| crystal | system | theory | remark | bulk-referenced ionization potential (average of the two surfaces) [eV] |
|---|---|---|---|---|
| free-standing (110) slab of monoclinic (P21/c) HfO₂ with 8 cation layers | ε∥ = +1.5% (biaxial), no surface passivation | r2SCAN+rVV10 | the same calculation in HSE06 missed its lab check; the k-mesh can miss a band edge | 6.14 |